Calculated properties

r2SCAN on r2SCAN+rVV10 geometries run on α-cristobalite SiO₂(101) slab with single (Q3) silanols at a coverage of 4.9 nm⁻², surface O atom (bonded to H and Si, and to Hf of the adsorbate; level with the adsorbate-free surface's top heavy atom) beside the adsorbed product of the step O-Hf(OEt)3* + H2O → O-Hf(OH)(OEt)2* + EtOH (earlier: Hf(OEt)4 monomer binds at O-H and loses OEt as EtOH), coverage 0.61 per nm² (remark: the product may have lower forms) finished: Q_Bader of O (ground state) = -1.45 e, Bader charge of O with the core hole (hole charge included) = -0.86 e
r²SCAN run on monoclinic hafnium oxide (space group No. 14), carbon–tin complex (C(O)–Sn(Hf)), charge -2, on the O site with 4 Hf at 2.14 to 2.25 Å finished: O Bader charge averaged over 2 atoms located 2.4 Å from the center of the defect = -1.32 e, O Bader charge (one atom, 2.5 Å from the defect center) = -1.33 e, Hf Bader charge (one atom, 2.6 Å from the defect center) = 2.51 e, O Bader charge (one atom, 2.7 Å from the defect center) = -1.31 e, Hf Bader charge (one atom, 2.8 Å from the defect center) = 2.52 e, O Bader charge (one atom, 2.8 Å from the defect center) = -1.35 e
r2SCAN on r2SCAN+rVV10 geometries run on (0001)-oriented α-Al₂O₃ with its surface hydroxylated to 15.3 bridging OH per nm², surface O atom (bonded to H and 2 Al, and to Sn of the adsorbate; donating 2 H bonds to O; level with the adsorbate-free surface's top heavy atom) beside intact adsorbed SnF4, coverage 0.73 per nm² (remark: at best metastable, as a reacted form is lower; a bond of the surface opens) finished: Q_Bader of O (ground state) = -1.47 e, Bader charge of O with the core hole (hole charge included) = -0.92 e